Computed values

[HSE06 hybrid DFT] NpO2 (space group Fm-3m), (110) surface, 9.4 Å film (remark: doubtful: it includes the strain energy of another functional's geometry): surface energy per unit area = 1.24 J m⁻²
[r2SCAN+SOC] Nb6WPt (space group I4/mmm), neutral Nb-on-Pt antisite, pure-element reservoirs, 32-atom supercell: defect formation enthalpy ΔHf = 0.76 eV
[rev-vdW-DF2] WVMo2Se8 (space group Cm): calculated density = 7.258 g cm⁻³, mean distance to the closest neighbouring atom = 2.518 Å, unit cell dimension a = 12.84 Å, unit-cell parameter b = 3.313 Å, unit-cell parameter c = 11.52 Å, ∠(a, c) of the conventional cell = 98.67 deg
[HSE06 hybrid DFT] VCr8 (100) (space group I4/mmm), 12.7 Å thick film (remark: doubtful: it includes the strain energy of another functional's geometry): surface energy per unit area = 4.19 J m⁻²